| formula | space group | theory | remark | calculated band gap [eV] |
|---|---|---|---|---|
| V2MoZn | Cmmm | DFT-r2SCAN | - | 0.00 |
| C17H20Br2O | #4 | DFT-HSE06 | - | 3.51 |
| C10H8CoN2S2 | C2/c | DFT-HSE06 | - | 3.21 |
| SrSe2 | #62 | DFT-HSE06 | - | 0.93 |
| C12H14I6N2 | #2 | DFT-HSE06 | - | 1.93 |
| CrSeO3F | #2 | DFT-HSE06 | - | 4.13 |
| Pa3AcCs4O12 | #229 | DFT-HSE06 | - | 0.00 |
| elpasolite-type N2H8NaAlF6 | - | GW (G₀W₀@r2SCAN) | - | 11.76 |
| Tm5Bi3 | Pnma | r2SCAN+rVV10 | 4f levels left out | 0.00 |
| C13H16O4 | #2 | r2SCAN+rVV10 | - | 2.91 |
| KEuPS4 | Pnma | DFT-HSE06 | - | 2.21 |
| AlCuPtSc | #216 | DFT-r2SCAN | - | 0.00 |